First-principles data

At the HSE06 with spin-orbit coupling level, Bi2SeS2 (R-3m) shows a signed inversion gap at the HSE06 level (positive if normal, negative if inverted) of 0.61 eV, an energy gap Eg from HSE06 with spin-orbit interaction of 0.61 eV and a topological gap (HSE06) of 0.00 eV.
At the HSE06 with spin-orbit coupling level, Pb3S2Cl2 (C2/m, monoclinic) shows a signed inversion gap at the HSE06 level (positive if normal, negative if inverted) of 1.99 eV, an energy gap Eg from HSE06 with spin-orbit interaction of 1.92 eV and a topological gap (HSE06) of 0.00 eV.